1. ordered Mg₀.₈Zn₀.₂Se (Cmc2₁), neutral Zn vacancy: DFT-r2SCAN vacancy-induced Δμ_tot 0.00 Bohr magnetons
2. V₂ReC (P6₃/mmc), neutral C vacancy: DFT-r2SCAN vacancy-induced Δμ_tot 0.00 Bohr magnetons
3. KAu₂Cd₃ (P6/mmm), neutral K vacancy: DFT-r2SCAN vacancy-induced Δμ_tot 0.00 Bohr magnetons
4. V₂Os₃Al (P4/mmm), neutral Al vacancy: DFT-r2SCAN vacancy-induced Δμ_tot 0.00 Bohr magnetons